Compound	Symmetry	Functional	Result
monoclinic Na2PmSmS4	P2/m, #10	DFT-r2SCAN	nearest neighbours (Sm–S) 2.81 Å; nearest neighbours (Pm–S) 2.82 Å; nearest neighbours (Na–S) 2.94 Å
Sr3Cu2Si2	C2/m	DFT-r2SCAN	nearest neighbours (Cu–Si) 2.41 Å; nearest neighbours (Sr–Cu) 3.06 Å
orthorhombic Sc2HfIr3	Cmmm, #65	DFT-r2SCAN	nearest neighbours (Hf–Ir) 2.78 Å; nearest neighbours (Sc–Ir) 2.81 Å
Rb2KRuO4	C2	DFT-r2SCAN	nearest neighbours (Ru–O) 1.83 Å; nearest neighbours (K–O) 2.59 Å; nearest neighbours (Rb–O) 2.75 Å
monoclinic Tl2SnGeCl6	Cm, #8	r2SCAN+rVV10	nearest neighbours (Ge–Cl) 2.33 Å; nearest neighbours (Sn–Cl) 2.55 Å; nearest neighbours (Tl–Cl) 3.14 Å
monoclinic C18H15Br2NO2	Pc, #7	r2SCAN+rVV10	nearest neighbours (H–N) 1.02 Å; nearest neighbours (C–H) 1.08 Å; nearest neighbours (C–O) 1.24 Å; nearest neighbours (C–C) 1.36 Å; nearest neighbours (C–Br) 1.90 Å
orthorhombic Nb3B4	Immm, #71	DFT-r2SCAN	nearest neighbours (B–B) 1.81 Å; nearest neighbours (Nb–B) 2.37 Å
tetragonal Fe4Al3Ge	P4/mmm, #123	DFT-r2SCAN	nearest neighbours (Fe–Ge) 2.47 Å; nearest neighbours (Fe–Al) 2.53 Å
rhombohedral Y4MgIn2	R-3m, #166	DFT-r2SCAN	nearest neighbours (Y–In) 3.12 Å; nearest neighbours (Y–Mg) 3.29 Å
cubic TiIrCuSn	F-43m, #216	DFT-r2SCAN	nearest neighbours (Ir–Sn) 2.72 Å; nearest neighbours (Ti–Cu) 2.72 Å; nearest neighbours (Ti–Ir) 2.72 Å
CsPbNiF6	P312	r2SCAN+U	nearest neighbours (Ni–F) 2.01 Å; nearest neighbours (Pb–F) 2.26 Å; nearest neighbours (Cs–F) 3.01 Å
rhombohedral Mg2SbN	R-3m, #166	DFT-r2SCAN	nearest neighbours (Mg–N) 2.13 Å; nearest neighbours (Mg–Sb) 3.24 Å